{"compound": "the aqueous conversion of [Mo(C4H3O6)(OH)(H2O)2] (octahedral, triplet, ligand bound by 1 alcohol O and 2 carboxyl O, protonated at alcohol O) to [MoO(C4H4O6)(H2O)3] (octahedral, singlet, ligand bound by 1 alcohol O and 1 carboxyl O, protonated at alcohol O and carboxyl O)", "system": "balanced by liquid water; ligand, in any protonation state: L-tartrate", "method": "ωB97M-V/SMD//B3LYP-D4 with 12 explicit outer waters and a learned potential's vibrations", "remark": "not checked against measurements; unsure by about 10 kJ/mol", "ΔG°(25 °C) [kJ mol⁻¹]": 7.0}
{"compound": "the aqueous cleavage of the Ga-O bond of Ga(OH)2(H2O)-OGa(OH)2(H2O) (a cluster model of Ga2O3) by HF2⁻ with NH4⁺", "system": "3 further explicit waters, etchant at 1 mol/L, its parts already together, a path on which the metal first binds the new group", "method": "LC-ωPBE-D3(BJ)/SMD//B3LYP-D4", "remark": "this method missed its lab check; includes the metal's uptake of water; the metal may hold too few waters; forms with a further bridge, which can be much lower, were left out", "relative Gibbs energy of TS1 (Ga-F formation, 25 °C, separated reactants taken as zero) [kJ mol⁻¹]": 7.8, "relative free energy ΔG of IM1 at 25 °C (bond still intact, new ligand other than water at the metal centre, separated reactants taken as zero) [kJ mol⁻¹]": -24.4, "relative Gibbs energy of TS2 (Ga-F formation and H transfer, 25 °C, separated reactants = 0) [kJ mol⁻¹]": -9.8}
{"compound": "clean Si(001)-2×1 at an in-plane strain of +1.5%", "system": "reaction C (second layer) + Si (top layer) → C (top layer) + Si (second layer) (direct exchange between the top two layers; the two bonded atoms swap places directly, with no adatom or vacancy to help), slab model with a 2.44 nm² lateral cell", "method": "rev-vdW-DF2//r²SCAN+rVV10", "remark": "not checked against measurements; the reference surface relaxed to a lower form", "ΔE‡ [eV]": 1.54}
{"compound": "reaction TiI4* + SiCl3* → TiI3* + SiCl3I* on C49-TiSi2(021) with Si termination (axis convention a < c < b)", "method": "optB88-vdW//rev-vdW-DF2", "remark": "the same calculation in rev-vdW-DF2 missed its lab check; the surface itself rearranges; the barrier may be too low, as DFT didn't follow the whole path", "activation energy relative to the separately adsorbed reactants [eV]": 1.50}
{"compound": "HfB2", "space_group": "P6/mmm", "system": "Ta diffusing by the vacancy mechanism, Hf-site substitutional–vacancy pair, vacancy also on the Hf site", "method": "DFT-r2SCAN", "remark": "this method missed its lab check; may not be converged with the cell's size", "E_a for diffusion at constant c_v [eV]": 6.99}
{"compound": "α-cristobalite SiO2(101) with 2.4 OSiMe3 and 2.4 OH per nm²", "system": "C atom (in a molecule with no bond to the surface; bonded to 3 H and C; one of 2 alike) of intact adsorbed 3-hexyne, coverage 0.61 per nm²", "method": "r²SCAN ΔSCF on r²SCAN+rVV10 geometries", "remark": "its lab check passed, but had no case like this; one of several forms of this termination; at best metastable, as a reacted form is lower", "BE(C 1s) relative to E_vac of the surface prior to adsorption (single-line experimental calibration) [eV]": 289.50}
{"compound": "Ti5Si3", "space_group": "P6_3/mcm", "system": "Ir diffusing by the vacancy mechanism, Ti-site substitutional–vacancy pair, vacancy also on the Ti site", "method": "RPBE on r²SCAN geometries", "remark": "the same calculation in r2SCAN missed its lab check", "E_a for diffusion at constant c_v [eV]": 2.47}
{"compound": "amorphous indium gallium zinc oxide with an atomic ratio of In:Ga:Zn = 4:1:1", "system": "H atom (of a hydroxyl; nearest O at 0.976 and 1.97 Å; its O has In at 2.09 Å (which has 6 O), In at 2.19 Å (5 O)) at interstitial H (charge +1; as a hydroxyl; nearest metals Zn at 2.5 Å, In at 2.6 Å, In at 2.6 Å, In at 3.3 Å and Zn at 3.4 Å)", "method": "DFT-r2SCAN", "remark": "such values missed their lab check, which had only other elements; a learned potential made the glass", "²H NMR quadrupolar coupling parameter C_Q [MHz]": 0.261, "electric-field-gradient (EFG) asymmetry η": 0.07}
{"compound": "zinc blende AlN with In on 4.17% of the cation sites and Lu on 4.17% of the cation sites", "system": "stress-free, one quasi-random Al44In2Lu2N48 cell", "method": "HSE06 on r²SCAN+rVV10 geometries", "remark": "this method missed its lab check", "theoretical band-gap energy (counting any defect levels) [eV]": 4.27}
{"compound": "H3O⁺-assisted hydrolysis of the Ge–N bond of GeF3-NHGe(OH)3 (a model cluster for the oxidized germanium nitride surface) in water", "system": "explicit solvation by 3 further H2O, 1 mol dm⁻³ etchant, by an associative mechanism", "method": "r²SCAN-D4/SMD//B3LYP-D4", "remark": "this method missed its lab check; probably too high, as the hydronium must stay beside the bond", "ΔG_IM4 relative to the sum of the isolated reactants (adduct, T = 25 °C) [kJ mol⁻¹]": -54.9, "Gibbs free energy of the fifth transition state (Ge–N bond cleavage) relative to the separated reactants at 25 °C [kJ mol⁻¹]": 1.8, "G_rel of the product complex (25 °C, reference: infinitely separated reactants) [kJ mol⁻¹]": -52.4}
{"compound": "aqueous [Cu(C2H3O2)3]²⁻", "system": "distorted T-shaped, singlet, ligand bound by 3 carboxyl O; ligand, in any protonation state: acetate", "method": "ωB97M-V/SMD//B3LYP-D4 with no outer waters", "HOMO level [eV]": -7.807, "LUMO energy (may be a diffuse state) [eV]": 0.954, "Gibbs energy of solvation in a continuum solvent [kJ mol⁻¹]": -785.6, "total dipole moment (COM origin) [D]": 7.39}
{"compound": "V_O near the Al2O3/In0.5Ga0.5As(001) interface (As-terminated In0.5Ga0.5As)", "system": "2.1 Å into the amorphous Al2O3 from interface 2, the lower As-terminated (001) face of In0.5Ga0.5As against Al2O3, at a site bonded to 3 Al, Fermi level at the VBM of In0.5Ga0.5As, against O2 molecules", "method": "DFT-r2SCAN", "remark": "one site in one model; not checked against measurements", "E_f (q = 0) [eV]": 6.02}
{"compound": "clean m-HfO2(-111)", "system": "I atom (bonded to Hf) of intact adsorbed HfI4, surface coverage 0.76 nm⁻²", "method": "r²SCAN ΔSCF on r²SCAN+rVV10 geometries", "remark": "its lab check passed, but had no case like this", "BE(I 3d5/2) relative to E_vac of the surface prior to adsorption (single-line experimental calibration) [eV]": 624.09}
{"compound": "non-crystalline GeO2", "system": "reaction Ge-O + CH3OH → Ge-OCH3 + H-O of one molecule with one Ge-O bond, transition state for one 1.75 Å Ge–O bond chosen for a low TS energy, attacked Ge bonded to 4 O, leaving O bonded to 2 Ge with a bond angle of 113°", "method": "r²SCAN+rVV10", "remark": "a learned potential made the glass; the attacked bond doesn't fully break", "Bader charge on the attacked Ge atom [e]": 2.53, "Bader charge on the leaving O atom [e]": -1.25, "atoms-in-molecules (AIM) net charge of the molecule's oxygen [e]": -1.18, "net Bader charge on the transferring H [e]": 0.65}
{"compound": "freestanding (001)-oriented ZrO2 thin film 6 cation layers thick, cut from the ferroelectric orthorhombic Pca2_1 phase", "system": "P along [001], 1×2 supercell, 2 each of OH⁻ on the (+) polar surface and H⁺ on the (−) polar surface, Zr-site doping with 1 Mg plus 1 O vacancy per 53 Å² supercell, Mg in cation layer 1 counted from the (−) surface", "method": "r²SCAN+rVV10", "remark": "not checked against measurements; sensitive to the arrangement of H", "vacuum-level step change ΔΔE_vac (doped minus undoped, positive minus negative side of the polarisation) [eV]": -1.05}
{"compound": "reaction Al(Me-amd)Cl2* → Al(Me-amd)Cl* + Cl* on Al-terminated Ni2Al3(10-11)", "system": "Me-amd: N,N'-dimethylacetamidinate", "method": "r²SCAN+rVV10//rev-vdW-DF2", "remark": "this method puts whole depositions too far uphill", "reaction energy for separately adsorbed reactants and products [eV]": -0.33}
{"compound": "h-BN", "space_group": "P6_3/mmc", "system": "B antisite on the N site paired with a C-on-N substitution, at the measured lattice, charge 0, spin 1/2, about C1 symmetry, nucleus: B with 2 N at 1.44 to 1.48 Å and 1 B at 1.76 Å, 1.76 Å from the atom with the most spin", "method": "DFT-HSE06", "remark": "in a test radical the isotropic part was over 25% off the all-electron value", "¹¹B isotropic HFCC [MHz]": 37.0, "dipolar hyperfine coupling T of ¹¹B (A∥ = a_iso + 2T) [MHz]": 9.30}
{"compound": "dissociative step Si2H6* → 2 SiH3* on the Si-terminated TaSi2(10-12) slab precovered to 15.7 F nm⁻²", "system": "slab area 1.53 × 10⁻¹⁴ cm² per cell", "method": "harmonic transition-state theory on optB88-vdW//rev-vdW-DF2", "remark": "the same calculation in rev-vdW-DF2 missed its lab check on clean surfaces' barriers; the surface itself rearranges; the layer rearranges into a lower form than its reference; it may split as it lands; the layer has a lower arrangement that the search missed; the barrier may be too high, as the path starts above the reactants' lowest state; counts from the reactant's rearranged layer; the top may be too high, as its layer is in a higher form than the reactant's; the search may have missed a lower arrangement of the layer; may include a further rebuilding of the surface; a lower path, on which other bonds change too, may exist", "log₁₀ of the forward rate constant k_f (s⁻¹) at 200 °C": -7.1, "log₁₀ of the forward rate constant k_f (s⁻¹) at 300 °C": -3.8, "log₁₀ of the forward rate constant k_f (s⁻¹) at 400 °C": -1.5}
{"compound": "amorphous In-Ga-O with In:Ga = 2:1", "system": "In atom (bonded to 6 O; 3.56 Å from the defect) at an O vacancy holding one H (charge -1; as H on metal; the missing O was bonded to 1 In and 2 Ga; nearest metals In at 1.7 Å, Ga at 1.9 Å, Ga at 2.4 Å, In at 3.2 Å and Ga at 3.4 Å)", "method": "HSE06 on r²SCAN geometries", "remark": "such values missed their lab check, which had only other elements; a learned potential made the glass; it may ionize in a larger cell; metals trap two of the electrons, and in HSE06 such forms are almost never as stable as charge +1", "indium-115 quadrupolar coupling C_Q [MHz]": 152}
{"compound": "Co(0001) (clean surface)", "system": "surface Co atom (bonded to 9 Co, and to F of the adsorbate; 0.2 Å above the adsorbate-free surface's top heavy atom; one of 2 alike) beside intact adsorbed HfF4, surface coverage 1.19 nm⁻²", "method": "r²SCAN+rVV10", "minimum Co–Co bond length [Å]": 2.45, "longest Co-Co bond distance [Å]": 2.52, "distance from surface Co to the bonded F atom of the adsorbate [Å]": 2.09}
{"compound": "amorphous In-Ga-Zn oxide (In:Ga:Zn = 3:2:1)", "system": "In atom (bonded to 5 O and 1 H; to 6 O without the defect; 2.30 Å from the defect) at an O vacancy holding one H (charge +1; as H on metal; the missing O was bonded to 2 In and 1 Ga; nearest metals Ga at 1.8 Å, In at 2.2 Å, In at 2.3 Å, In at 3.6 Å and Ga at 3.7 Å)", "method": "HSE06 on r²SCAN geometries", "remark": "such values missed their lab check, which had only other elements; a learned potential made the glass", "indium-115 quadrupolar coupling C_Q [MHz]": 213}
{"compound": "Co_Si substitutional defect at the coincidence-site interface of tetragonal-phase MoSi2(110) and Ti-terminated TiN(111)", "system": "0.71 nm² of interface per solute atom, surface cell ratio 4:9, relative rotation 0.1°, residual TiN strain 0.9% / 0.6%", "method": "DFT-r2SCAN", "remark": "not checked against measurements; an idealized interface, with no sites tried inside the TiN", "lowest segregation energy, referenced to a substitutional site in bulk MoSi2 (negative values favour segregation) [eV]": -0.97}
{"compound": "Ti(0001) (clean surface)", "system": "O atom (in C5H7O; bonded to C, and to 3 Ti of the surface) of reacted acetylacetone (enol) (split into C5H7O (on Ti), O (on Ti) and H (on Ti)), surface coverage 0.84 nm⁻²", "method": "r²SCAN ΔSCF on r²SCAN+rVV10 geometries", "remark": "not checked against measurements; other products may be lower", "core-level O 1s binding-energy shift (relative to O bonded to C in gaseous Hacac, after adding the adsorbate-free surface's work function) [eV]": -1.02, "initial-state part of the O 1s shift (relative to O bonded to C in gaseous Hacac, after adding the adsorbate-free surface's work function) [eV]": 2.27, "final-state (screening) part of the O 1s shift (relative to O bonded to C in gaseous Hacac, after adding the adsorbate-free surface's work function) [eV]": -3.29}
{"compound": "uncovered Pt(111) surface", "system": "reaction AlCl3 → AlCl2* + Cl* (dissociative adsorption), slab model with a 1.07 nm² lateral cell", "method": "RPBE//r²SCAN+rVV10", "remark": "r2SCAN+rVV10 missed its lab check on barriers; its electronic state is in doubt", "activation barrier relative to the adsorbed state [eV]": 0.39, "transition-state energy relative to the separated reactants [eV]": -0.14, "reverse barrier [eV]": 0.04}
{"compound": "otherwise H-passivated Si(110) surface", "system": "reaction Ga(CH3)2* + H* → GaCH3* + CH4(g) (elimination from an adsorbed fragment; the group's CH3 leaves with the other site's H) at two bonded surface atoms (Ge-Ga(CH3)2 and Ge-H), simulation box cross-sectional area: 1.25 nm2", "method": "HSE06-D3(BJ)//r²SCAN+rVV10 with a ωB97M-V cluster correction", "remark": "not checked against measurements", "energy of the separated products relative to the initial state [eV]": 0.86, "surface reaction energy before desorption of the gaseous product [eV]": 0.68, "volatile by-product desorption energy [eV]": 0.18}
{"compound": "Si(OH)3–CH3 + H3O⁺(aq) (Si–C acid hydrolysis, low-k OSG cluster model)", "system": "reactants plus 4 explicit H2O, etchant conc. 1 M, dissociative mechanism", "method": "ωB97M-V/SMD//B3LYP-D4", "remark": "this method missed its lab check; no saddle was found, so a constrained structure stands in for it; probably too high, as the hydronium must stay beside the bond", "electronic energy of the third transition state relative to the separated reactants (Si-O forms and 2 H transfers) [kJ/mol]": 98.3}
{"compound": "bare TiN(100) surface", "system": "C atom (in C6H18N3Zr; bonded to 3 H and N; one of 6 alike) of the adsorbed product of the step Zr(NMe2)4 → Zr(NMe2)3* + NMe2*, surface coverage 0.86 nm⁻²", "method": "r²SCAN ΔSCF on r²SCAN+rVV10 geometries", "remark": "not checked against measurements; the program warned about the relaxation's electronic state; the product may have lower forms; the hole is probably overscreened in this small cell", "core-level C 1s binding-energy shift (relative to C bonded to 3 H and N in gaseous Zr(NMe2)4, a mean over 8 such atoms, after adding the adsorbate-free surface's work function) [eV]": -1.57, "final-state (screening) part of the C 1s shift (relative to C bonded to 3 H and N in gaseous Zr(NMe2)4, a mean over 8 such atoms, after adding the adsorbate-free surface's work function) [eV]": -2.04}
{"compound": "CuAu-I ordered InGaAs2", "space_group": "P-4m2", "system": "Pd on Ga's site, In and Ga in alternate (001) planes (the real alloy is mostly random), charge -1, atom: Ga with 4 As at 2.42 to 2.49 Å, 4.3 Å from the defect", "method": "PBEsol ΔSCF on r²SCAN geometries", "remark": "such values missed their lab check, which had only other elements; one k-point can split like atoms by about 0.3 eV", "Ga 2p core-electron binding energy shift (ΔCEBE) relative to the pristine lattice [eV]": -0.38}
{"compound": "amorphous indium gallium zinc oxide with an atomic ratio of In:Ga:Zn = 2:3:1", "system": "O atom (bonded to 1 In, 2 Ga and 1 Zn at 1.88 to 2.33 Å), melt-quench model no. 6, without defects", "method": "DFT-r2SCAN", "remark": "such values missed their lab check; a learned potential made the glass", "¹⁷O quadrupole coupling constant (C_Q) [MHz]": 4.02, "electric-field-gradient (EFG) asymmetry η": 0.58}
{"compound": "the reaction MoO2I2* → MoOI2* + O* on Mo(321) precovered with 7.2 CH3 per nm²", "system": "1.11 nm² cell", "method": "harmonic transition-state theory on RPBE//rev-vdW-DF2", "remark": "the layer rearranges into a higher form than its reference, and a lower one may exist; the saddle has no imaginary mode on a rigid slab; the search may have missed a lower arrangement of the layer; may be too fast, as any rise to the separated fragments isn't counted", "log₁₀ of the forward rate constant k_f (s⁻¹) at 200 °C": 4.8, "log₁₀ of the forward rate constant k_f (s⁻¹) at 300 °C": 6.1, "log₁₀ of the forward rate constant k_f (s⁻¹) at 400 °C": 7.1}
{"compound": "clean ZrN(100) surface with an adsorbed Nb_6 cluster", "system": "unreacted with the surface", "method": "RPBE", "remark": "the same calculation in r2SCAN+rVV10 missed its lab check", "total energy difference, heaped or upright configuration minus flat-lying configuration [eV]": 0.93}
{"compound": "GaInZnO4", "space_group": "R3m", "system": "Na-on-Ga substitution", "method": "DD-RSH-CAM", "distance of the Na atom from the lattice site, charge 0 [Å]": 0.07}